DFT results

DFT-r2SCAN run on MgO (space group Fm-3m), Na on Mg's site next to Sc on Mg's site, charge 0 (remark: such values missed their lab check, which had only other elements) finished: initial-state Mg 2p binding-energy shift from the perfect crystal (mean over 3 atoms 3.9 Å from the defect's centre) = -0.08 eV, initial-state Mg 2p binding-energy shift from the perfect crystal (one atom 4.4 Å from the defect's centre) = -0.10 eV